Calculated properties

| Crystal | Symmetry | Theory | Bulk modulus [GPa] |
|---|---|---|---|
| monoclinic Hf1 S4 Ti1 | Pc | MACE-MPA-0 (machine-learned potential) | 67 |
| cubic Ag3 Al1 | Pm-3m | GGA-PBE | 97 |
| tetragonal Al4 Cu1 Ru1 | I422 | PET-OMat-S (machine-learned potential) | 76 |
| orthorhombic Ni1 Pt1 Zr2 | Amm2 | GGA-PBEsol | 167 |
| Al3GaAs4 | P-43m | PET-OMat-S+D3(BJ) (machine-learned potential) | 71 |
| monoclinic Ge4 Pd1 Pt3 | Pm | SevenNet-l3i5 (machine-learned potential) | 129 |
| rhombohedral In1 O3 Sc1 | R3c | GGA-PBEsol | 175 |
| orthorhombic O4 Ti1 W1 | Pmn2_1 | GGA-PBEsol | 245 |